Calculated properties

InF3(01-12), reaction InI3* → In vacancy + InI3(g) at a top In atom (originally bonded to 6 F), 1.17 nm² cell
functional: HSE06-D3(BJ)//r2SCAN+rVV10
remark: not checked against measurements; a state may be metastable
etch product desorption energy: 2.63 eV

pristine Mo(110), reaction SiMe2(C2H4CF3)(NMe2) → C7H15F3NSi* + H* (by C-H scission; SiMe2(C2H4CF3)(NMe2) = (dimethylamino)dimethyl(3,3,3-trifluoropropyl)silane), A = 1.12 nm² per cell
functional: r2SCAN+rVV10
C–H separation at the saddle point for the bond that breaks: 1.48 Å
lower bound on the imaginary frequency of the transition state: 1072 cm⁻¹
ZPE contribution to the energy of the transition state measured from the separated reactants: -0.18 eV

cyclo[C(CH2)CHCHCHCH] adsorbed on Ni-terminated δ-Ni2Si(100) (axes b < a < c)
functional: rev-vdW-DF2
remark: this method missed its lab check on binding energies
ΔG_ads (harmonic approximation, 200 °C, 10 Pa): -1.38 eV
ΔG_ads (harmonic approximation, 300 °C, 10 Pa): -1.10 eV
ΔG_ads (harmonic approximation, 400 °C, 10 Pa): -0.82 eV

AlCl3 on pristine cubic (bixbyite) Y2O3(111), coverage 0.52 per nm², reacted: split into AlCl2 (on O and Y) and Cl (on Y), 1 Al-Cl bond opened
functional: RPBE-D3//r2SCAN+rVV10
remark: not checked against measurements; counts from the monomer, though the vapour can be largely dimers; other products may be lower
reactive adsorption energy from the gas (negative if exothermic): -3.87 eV

HN(CH3)2(a) → N(CH3)2(a) + H(a) on RhAl(110)-Al/Rh
functional: RPBE//rev-vdW-DF2
remark: not checked against measurements
surface reaction energy ΔE, each adsorbate in its own cell: 0.37 eV

O vacancy near the amorphous HfO2/amorphous InGa3Zn2O8 interface, 2.5 Å from interface 1 on the amorphous InGa3Zn2O8 side
functional: TASK
remark: one site in one model; a metastable level in HSE06; the glass itself may hold the carrier; includes a wider rearrangement of the stack; a lower structure may be missing; the same calculation in HSE06 missed its lab check
thermodynamic charge-state transition energy (+2/+1) measured from the valence band top of amorphous InGa3Zn2O8: 2.37 eV

gaseous SiH(NMe2)2⁻, singlet, anion of: bis(dimethylamido)hydridosilicon
functional: ωB97X-D3(BJ)
net Hirshfeld charge on the Si atom: -0.11 e
charge from Hirshfeld population analysis on the lone H bound to the central Si: -0.15 e
stockholder (Hirshfeld) charge on each dimethylamido ligand: -0.38 e

(0001) surface of cobalt with one adatom, reaction CoCl2(NH3)* + NH3(g) → CoCl2(NH3)2* at the added Co atom (originally bonded to 3 Co), surface area of 1.31 nm² per cell
functional: r2SCAN+rVV10
remark: not checked against measurements; a state may be metastable
reaction energy for uptake of the ligand: -1.18 eV

otherwise H-covered Si0.5Ge0.5(001)-2×1, strained to the lattice of Si (−2.0%), reaction Si2H6(g) → SiH3* + SiH3* (dissociative adsorption; SiH3 goes to the Si atom and SiH3 to the Ge atom) at the two atoms of one dimer (bare Si and bare Ge), 2.36 nm² cell
functional: r2SCAN+rVV10
remark: one random arrangement of the alloy
transition-state interatomic distance of the Si–Si bond made in the reaction: 2.50 Å
d(Si–Ge) at the TS (bond formed): 2.59 Å
TS bond length of the Si–Si bond that is cleaved: 2.49 Å
lower bound on the imaginary frequency of the transition state: 163 cm⁻¹

β-Si3N4(0001) surface bearing 6.0 OH and 6.0 NH per nm², with adsorbed SF6, intact molecule, surface coverage 0.67 nm^-2
functional: ωB97M-V//r2SCAN+rVV10
remark: not checked against measurements; the surface is metastable, as it has a lower form
E_ads (negative for stable adsorption): -0.29 eV

amorphous SiO2 with 4.1 Si-CH3 groups/nm², C atom (in C4H8O; bonded to 3 H and C) of reacted butanal (turned into C5H11O (with CH3 from the slab, on Si)), surface coverage 0.69 nm⁻²
functional: r2SCAN ΔSCF on r2SCAN+rVV10 geometries
remark: not checked against measurements; one small patch, and a learned potential made the glass; other products may be lower
core-level C 1s binding-energy shift (relative to C bonded to 3 H and C in gaseous butanal): -1.06 eV
initial-state part of the C 1s shift (relative to C bonded to 3 H and C in gaseous butanal): -0.46 eV
final-state (screening) part of the C 1s shift (relative to C bonded to 3 H and C in gaseous butanal): -0.60 eV

gas-phase reaction GeMe3(tBu) → GeMe3 + tBu
functional: a collision-limit estimate on ωB97M(2)//PBE0-D3(BJ)
remark: not checked against measurements
upper limit of log10 k∞ (k∞ in s⁻¹) at 200 °C: -13.7
upper limit of log10 k∞ (k∞ in s⁻¹) at 300 °C: -7.8
upper limit of log10 k∞ (k∞ in s⁻¹) at 400 °C: -3.6

Al(CH3)Br* on γ-TiAl(110) with Al termination
functional: RPBE//rev-vdW-DF2
remark: the same calculation in rev-vdW-DF2 missed its lab check
formation energy ΔE_f with respect to solid aluminum and gaseous HBr, CH4 and H2: -1.23 eV

unpassivated a-Al2O3 slab without adsorbates, reaction MoOCl4 → MoOCl3* + Cl*, 1.11 nm² slab cell, gas phase at 10 Pa
functional: transition-state theory on HSE06-D3(BJ)//r2SCAN+rVV10
remark: r2SCAN+rVV10 missed its lab check on sticking probabilities; one patch of a glass that a learned potential made; the adsorbed molecule has a nearly broken bond
log₁₀ of the net reaction rate per surface site (s⁻¹) at 150 °C, side reactions ignored: -0.9
log₁₀ of the net reaction rate per surface site (s⁻¹) at 250 °C, side reactions ignored: 1.7
log₁₀ of the net reaction rate per surface site (s⁻¹) at 350 °C, side reactions ignored: 3.4
log₁₀ of the net reaction rate per surface site (s⁻¹) at 450 °C, side reactions ignored: 4.0

cation–anion codoped Pca2₁ Hf0.5Zr0.5O2 (Al on 3.12% of cation sites, F on 1.56% of anion sites), 0 GPa, Zr16Hf15AlO63F quasirandom supercell, single configuration, single domain, 1-axis on the long axis, 3-axis on the polarization vector as defined from cubic fluorite
functional: r2SCAN+rVV10
remark: not checked against measurements
piezoelectric tensor component d33: -2.2 pm/V
piezoelectric tensor component d31: -3.4 pm/V
piezoelectric tensor component d32: -2.4 pm/V
piezoelectric tensor component d15: -3.6 pm/V
piezoelectric tensor component d24: 7.3 pm/V
effective piezoelectric coefficient d33,f of a clamped film along c: -3.91 pm/V

2H-WS2, B_i defect
functional: DD-RSH-CAM
remark: a lower state may be missing; a charge may not be stable; this method missed its lab check on levels
ZPL position for electron capture by a center of charge 0: 1.07 eV
lattice relaxation energy for electron capture by the 0 charge state: 0.05 eV
emission peak energy for radiative electron capture in charge state 0: 1.03 eV
emission FWHM at 300 K for electron capture in charge state 0: 0.12 eV

(111)-oriented CoSi2 with a bare surface ending in the atomic planes Si, Co, Si, C atom (bonded to 3 H and N) of intact adsorbed MeNH2, surface coverage 0.91 nm⁻²
functional: r2SCAN ΔSCF on r2SCAN+rVV10 geometries
remark: its lab check passed, but had no case like this
binding energy E_b of the carbon 1s level with respect to the Fermi energy after calibration to one experimental line: 286.24 eV

loss of one F atom from adsorbed ZnF2 to the W(110) surface, leaving ZnF* and F*
functional: rev-vdW-DF2
remark: this method missed its lab check; an adsorbate has partly split; no saddle, as the path falls straight to the products
forward barrier on the proposed reaction coordinate, measured from the adsorbed reactant: 0.00 eV

SiI2N(C(CH3)(NCH(CH3)2))(CH(CH3)2) adsorbed on Ni/Si-terminated NiSi(111)
functional: optB88-vdW//rev-vdW-DF2
remark: the same calculation in rev-vdW-DF2 missed its lab check
formation energy relative to CH4(g), NH3(g), SiH4(g), HI(g) and H2(g): 2.19 eV

zinc-blende BP (F-43m), Fe on B's site
functional: DD-RSH-CAM
remark: less sure for a partly filled d or f shell; this method missed its lab check
charge-state transition level (1+/0) referenced to the VBM: 0.69 eV
charge-state transition level (1+/0) under the CBM: 1.26 eV
charge-state transition level (0/1-) referenced to the VBM: 1.39 eV
charge-state transition level (0/1-) under the CBM: 0.57 eV

isolated system of one neutral cobalt atom and one neutral tellurium atom, putative electronic ground state
functional: scalar-relativistic r2SCAN
HOMO level at 0.3 Å separation: -2.76 eV
HOMO level at 0.35 Å separation: -3.15 eV
HOMO level at 0.4 Å separation: -5.26 eV
HOMO level at 0.45 Å separation: -7.16 eV
HOMO level at 0.5 Å separation: -6.01 eV
HOMO level at 0.6 Å separation: -5.58 eV

O vacancy near the amorphous HfO2/amorphous InGaZnO4 interface, a-InGaZnO4 side, 0.9 Å from interface 2, local coordination 2 Ga + 1 Hf, Fermi level at the valence band maximum of a-InGaZnO4, O2 molecule reference
functional: DFT (r2SCAN)
remark: one site in one model; not checked against measurements
formation energy, charge state 0: 4.72 eV

gaseous GeCl2(OSiMe3), name: dichloro(trimethylsiloxo)germanium
functional: ωB97M-V//ωB97X-D3(BJ)
remark: not checked against measurements
adiabatic ionization energy (AIE): 7.75 eV

second transition state in the aqueous cleavage of the Si-O bond of Si(OH)3-OSiH3 (a cluster model of SiO2) by HF with acetic acid, 3 further explicit waters, etchant at 1 mol/L, its parts already together, associative path; at this point: H transfer
functional: ωB97M-V/SMD//B3LYP-D4
Si-O Wiberg bond order (bond to the leaving group): 0.68
intrinsic atomic orbital (IAO) charge on the Si center: 1.91 e
IAO-derived partial atomic charge on the O being displaced: -1.02 e

substitutional Mg on the W site in freestanding 2H-WSe2 monolayer
functional: rev-vdW-DF2
remark: such values missed their lab check
charge-state transition level (1-/2-) referenced to the VBM: 1.74 eV
charge-state transition level (1-/2-) under the CBM: -0.14 eV
position of the -1/-2 defect transition level relative to E_vac: -3.58 eV

CH2CHCHCCH2 adsorbed on Si-terminated PtSi(011) (axes b < a < c)
functional: RPBE//rev-vdW-DF2
remark: the same calculation in rev-vdW-DF2 missed its lab check on binding energies
ΔG_ads (harmonic approximation, 200 °C, 10 Pa): -0.53 eV
ΔG_ads (harmonic approximation, 300 °C, 10 Pa): -0.24 eV
ΔG_ads (harmonic approximation, 400 °C, 10 Pa): 0.05 eV

the aqueous cleavage of the Si-N bond of SiF3-NH2 (a cluster model of silicon nitride) by acid hydrolysis with H3O⁺, 3 further explicit waters, etchant at 1 mol/L, associative path
functional: r2SCAN-D4/SMD//B3LYP-D4
remark: this method missed its lab check; probably too high, as the hydronium must stay beside the bond
G_rel of the product complex (25 °C, reference: infinitely separated reactants): -65.3 kJ mol⁻¹

antiparallel ZrS2/H-MoTe2 heterobilayer with AbA AcB stacking (ZrS2 on top), stacking written from the bottom layer up, anion sites capitalized, lattice mismatch fully accommodated by strain
functional: DFT (LDA)
remark: not checked against measurements; rough, as the gap is nearly or fully closed
total energy relative to the AbA BaC configuration: 66.37 meV per unit cell
vertical distance between the nearest atomic planes of adjacent layers: 3.640 Å
electrostatic potential difference (vacuum above minus vacuum below): -500.5 mV

electron-attachment-induced CH2F loss from gas-phase CH2FCF2 giving CF2⁻, parent molecule: 1,1,2-trifluoroethyl radical
functional: r2SCAN-D4//ωB97X-D3(BJ)
remark: not checked against measurements
reaction threshold energy from thermochemistry at 0 K: 2.13 eV

ZnMe2 adsorbed on bare monoclinic ZrO2(-111), intact molecule, surface coverage 0.75 nm^-2
functional: rev-vdW-DF2//r2SCAN+rVV10
remark: not checked against measurements
E_ads (negative for stable adsorption): -0.78 eV

reaction [Ge(OH)6]²⁻ + H3PO4 ⇌ [Ge(HPO4)(OH)4]²⁻ + 2 H2O in aqueous solution, ligand, in any protonation state: phosphate
functional: r2SCAN-D4/SMD//B3LYP-D4 with no outer waters
remark: not checked against measurements, and ωB97M-V/SMD's mean absolute error on binding constants is 8.1 log units
decimal logarithm of the equilibrium constant K at 25 °C: 22.8

InGaZnO4 in the amorphous phase, O atom (bonded to 1 In, 1 Ga and 2 Zn; to 1 In, 1 Ga and 1 Zn without the defect; 3.15 Å from the defect) at interstitial H (charge -1; as a hydroxyl; nearest metals Zn at 2.2 Å, Ga at 2.4 Å, Ga at 2.6 Å, In at 2.7 Å and Ga at 3.1 Å)
functional: DFT (r2SCAN)
remark: not checked against measurements; a learned potential made the glass; the structure isn't a minimum in HSE06; metals trap two of the electrons, and in HSE06 such forms are almost never as stable as charge +1; includes a lasting rearrangement of the glass; without the cell's charged background, about 0.2 eV higher per unit of positive charge; with the core hole its sign may differ
initial-state contribution to the O 1s binding energy shift from the average over O atoms in the defect-free film: 0.29 eV
ΔE_B(O 1s, initial state) with respect to the same site in the defect-free cell: 0.72 eV